Computed values

Compound, System, Method, Remark, "Standard deviation σ of the entire In, Ga and H hyperfine pattern in ESR [mT]", "Root-mean-square width of the entire electron spin resonance spectrum arising from indium, gallium and hydrogen hyperfine interactions (neglecting the nucleus that broadens it most) [mT]", Normalized participation ratio of the spin density (~170-atom cell)
a-InGaZnO4 obtained at a quenching rate of 3 K ps⁻¹, "O vacancy holding one H (charge 0; as H on metal; the missing O was bonded to 2 In, 1 Ga and 1 Zn; nearest metals Zn at 1.9 Å, Ga at 1.9 Å, In at 2.0 Å, In at 2.4 Å and Zn at 3.2 Å)", r2SCAN meta-GGA, not checked against measurements; a learned potential made the glass; it may ionize in a larger cell; this form is never the stable one in HSE06, 165.0, 53.0, 0.053